Simulation summary

At the r2SCAN+rVV10 level, BaSrSiSe4 [P21/m] shows a hole effective mass along the b axis of 0.26 mₑ, a m$_h$* (3° from a*) of 4.3 mₑ and a hole effective mass at 3° from the c axis of 17 mₑ.